With PBE0, we obtain for Ga on Sn's site next to Ta on Sn's site in rutile SnO2 in P42/mnm a pairing energy (positive = bound) for Ga_Sn⁰ + Ta_Sn⁺ ⇌ (Ga_Sn-Ta_Sn)⁺ of 0.20 eV and a pairing energy (positive = bound) for Ga_Sn⁻ + Ta_Sn⁺ ⇌ (Ga_Sn-Ta_Sn)⁰ of 0.55 eV.
Calculations on the N_C–S_C center in 4H-SiC with DFT-r2SCAN yield a pairing energy (positive = bound) for N_C⁺ + S_C²⁺ ⇌ (N_C-S_C)³⁺ of -0.90 eV, a pairing energy (positive = bound) for N_C⁺ + S_C⁺ ⇌ (N_C-S_C)²⁺ of -0.33 eV and a pairing energy (positive = bound) for N_C⁺ + S_C⁰ ⇌ (N_C-S_C)⁺ of 0.33 eV.
With DFT-HSE06, we obtain for C on Al's site next to La on Al's site in α-Al2O3 in R-3c (remark: C_Al–La_Al(-4) has rearranged away from the named sites; the host may rearrange around C_Al–La_Al(-4); C_Al–La_Al(-4) may not be converged; the host may rearrange around C_Al(-3)) a pairing energy (positive = bound) for C_Al³⁻ + La_Al⁰ + e⁻ ⇌ (C_Al-La_Al)⁴⁻ of 2.54 eV.
With DFT-r2SCAN, we obtain for the Ca_Hf–Sr_Hf center in monoclinic HfO₂ in P2₁/c a pairing energy (positive = bound) for Ca_Hf²⁻ + Sr_Hf²⁻ ⇌ (Ca_Hf-Sr_Hf)⁴⁻ of -0.77 eV.
With DFT-r2SCAN, we obtain for the In_Ga–V_Ga center in beta-Ga₂O₃ in C2/m (remark: In_Ga–v_Ga can rearrange into a lower defect; the host may rearrange around v_Ga(-2); v_Ga can rearrange into a lower defect) a pairing energy (positive = bound) for In_Ga⁰ + V_Ga²⁻ ⇌ (In_Ga-V_Ga)²⁻ of 0.22 eV.
With DFT-HSE06, we obtain for the P_Te–P_Te center in sphalerite-type CdTe (remark: a lower state of P_Te–P_Te(+1) may be missing; the host may rearrange around P_Te(+1)) a pairing energy (positive = bound) for P_Te⁻ + P_Te⁺ + h⁺ ⇌ (P_Te-P_Te)⁺ of 1.06 eV.
With DFT-r2SCAN, we obtain for the Au_Si–In_Si center in diamond cubic Si in Fd3̄m a pairing energy (positive = bound) for Au_Si⁺ + In_Si⁻ ⇌ (Au_Si-In_Si)⁰ of 1.23 eV, a pairing energy (positive = bound) for Au_Si⁰ + In_Si⁻ ⇌ (Au_Si-In_Si)⁻ of 0.82 eV and a pairing energy (positive = bound) for Au_Si⁻ + In_Si⁻ ⇌ (Au_Si-In_Si)²⁻ of 0.45 eV.
Calculations on the Nb_Zr–Sr_Zr center in baddeleyite (ZrO₂) with DFT-r2SCAN yield a pairing energy (positive = bound) for Nb_Zr⁺ + Sr_Zr²⁻ ⇌ (Nb_Zr-Sr_Zr)⁻ of 0.56 eV, a pairing energy (positive = bound) for Nb_Zr⁰ + Sr_Zr²⁻ ⇌ (Nb_Zr-Sr_Zr)²⁻ of 0.19 eV and a pairing energy (positive = bound) for Nb_Zr⁻ + Sr_Zr²⁻ ⇌ (Nb_Zr-Sr_Zr)³⁻ of -0.21 eV.
With DFT-HSE06, we obtain for the Ga_Hf–W_Hf center in ordered Hf₀.₅Zr₀.₅O₂ in Pc (an ordered alloy) (remark: the host may rearrange around Ga_Hf(+1); a level of Ga_Hf–W_Hf may be missing) a pairing energy (positive = bound) for Fermi level at the host's own trapped hole's level of 0.18 eV.
With DFT-HSE06, we obtain for Sn on Ga's site next to Sn on Ga's site in wurtzite GaN in P63mc a pairing energy (positive = bound) for Sn_Ga⁺ + Sn_Ga⁺ ⇌ (Sn_Ga-Sn_Ga)²⁺ of -0.50 eV and a pairing energy (positive = bound) for Sn_Ga⁺ + Sn_Ga⁺ + e⁻ ⇌ (Sn_Ga-Sn_Ga)⁺ of -0.37 eV.
Calculations on the O_N–Si_N center in beta-Si₃N₄ with PBE0 (remark: some electrons of O_N–Si_N(-4) may be the host's own; O_N–Si_N(-4) may not be converged; the host may rearrange around O_N(-3); some electrons of O_N(-3) may be the host's own) yield a pairing energy (positive = bound) for O_N³⁻ + Si_N⁻ ⇌ (O_N-Si_N)⁴⁻ of 0.08 eV.
With DFT-HSE06, we obtain for F on O's site next to a vacancy of Si in α-quartz SiO2 in P3221 (remark: the host may rearrange around F_O(0)) a pairing energy (positive = bound) for neutral defects of 5.82 eV.
With DFT-HSE06, we obtain for the P_Ge–Si_Ge center in quartz-type GeO₂ a pairing energy (positive = bound) for P_Ge⁺ + Si_Ge⁰ ⇌ (P_Ge-Si_Ge)⁺ of -0.05 eV.
Calculations on the N_O–V_Zn center in ZnGaInO₄ in P2/m (an ordered alloy) with DFT-r2SCAN (remark: the host may rearrange around N_O–v_Zn(+1); N_O–v_Zn can rearrange into a lower defect; the host may rearrange around v_Zn(+1); a lower state of v_Zn(+1) may be missing) yield a pairing energy (positive = bound) for N_O⁰ + V_Zn⁺ ⇌ (N_O-V_Zn)⁺ of 3.14 eV.
Calculations on the Ge_In–Zn_In center in cubic In₂O₃ with PBE0 yield a pairing energy (positive = bound) for Ge_In⁺ + Zn_In⁰ ⇌ (Ge_In-Zn_In)⁺ of 0.21 eV and a pairing energy (positive = bound) for Ge_In⁺ + Zn_In⁻ ⇌ (Ge_In-Zn_In)⁰ of 0.49 eV.
With DFT-HSE06, we obtain for the N_O–Sc_Mg center in MgO in Fm3̄m (remark: N_O(+4) may not be converged) a pairing energy (positive = bound) for Fermi energy at the valence band edge of -1.38 eV.